Calculated properties

At the r²SCAN level, Nb2Pt9Al (space group P4/mmm) shows a nearest neighbours (Nb–Pt) of 2.75 Å, a nearest neighbours (Pt–Al) of 2.79 Å and a nearest neighbours (Pt–Pt) of 2.79 Å.
At the r²SCAN level, Er2Al3Si2 (space group C2/m) shows a colour CIELAB (L*) of 80, a colour CIELAB (a*) of 0.00, a colour CIELAB (b*) of -1 and a colour CIELAB (C*) of 1.
At the r²SCAN level, rhombohedral AlNb3(PO4)6 (space group R3) shows a distance to the next valence band of 0.02 eV.
At the r2SCAN+rVV10 level, monoclinic LaYNBr3 (space group C2/m) shows a hole density of states mass of 6.3 m_e, an effective density of valence states at 300 K of 4e+20 per cm³ and a distance to the next valence band of 0.31 eV.